First-principles data

formula; symmetry; case; functional; remark; net magnetic moment [μB/atom]; experiment
AlB2-type manganese diboride; -; strained +2.25% in shear between [0001] and [11-20]; DFT (r2SCAN); -; 0.00; unstrained MnB2 (AlB2 type, P6/mmm): saturation moment per atom = 0.0833 μB (bulk magnetic measurements)
trigonal F6HgInMo; #149; using the MoZnInF6 cell parameters; DFT (PBEsol); -; 0.33; -
cubic GaRu3; #225; -; WC; -; 0.33; -
rhombohedral BiFeO3 (bismuth ferrite); #167; -; vdW-DF2; -; 0.64; BiFeO3 (perovskite): saturation moment per atom = 0.01 μB (in a saturating field, 5 K, weak ferromagnetism of canted antiferromagnet, epitaxial film, SQUID magnetometry)
monoclinic Al4Au4NbV3; #12; -; DFT (r2SCAN); not the ground state; 0.57; -
rhombohedral CrF6Ni; #148; -; PBEsol+SOC; -; 0.00; -
CoCuSn2; I-4m2; -; DFT (r2SCAN); -; 0.36; -
B2 CoTi; -; +3% isotropic strain within the (110) plane; hybrid DFT (HSE06); doubtful; 0.47; -
Mn4HgSeTe4; I-4; -; hybrid DFT (HSE06); not the ground state; 2.00; -
tetragonal CoNiPtSc3; #139; -; PBEsol+SOC; -; 0.07; -
monoclinic CuF4Mg; #14; -; WC; -; 0.17; -
hexagonal GeMn3; -; uniaxial strain ∥ [0001]: -0.75%; DFT (PBEsol); -; 1.08; unstrained GeMn3 (D0_22, I4/mmm): saturation moment per atom = 0.23 μB (298 K, composition Mn3.4Ge)
Pd2CoAu; P4/mmm; -; PBEsol+SOC; -; 0.64; -
cubic Cr2FeMo; #225; using the V2MoFe cell parameters; PBEsol+SOC; -; 0.52; -
cubic Ba2FeTaO6 (barium iron tantalate); #225; -; AK13; not the ground state; 0.50; -
monoclinic CoFe8Ni3; #12; -; DFT (r2SCAN); -; 2.27; -
orthorhombic AlCo4Ga2Ge; #47; -; PBEsol+SOC; -; 0.20; -
orthorhombic CuNiPt2; #47; -; DFT (r2SCAN); -; 0.41; -
YCo2Sn; I4/mmm; on the lattice of YRh2Sn; r2SCAN+rVV10; -; 0.63; -
Cs2RuBrCl5; I4mm; -; DFT (LDA); -; 0.22; -
zincblende manganese(II) oxide; -; -; HISS; -; 2.50; -
monoclinic MnNi2; #12; -; PBEsol+SOC; not the ground state; 1.50; -
hexagonal CoGeTi; #189; uniaxial strain ∥ [11-20]: -1.2%; DFT (r2SCAN); -; 0.17; -
BaSr2NiS2O2; P1; -; DFT (PBEsol); -; 0.25; -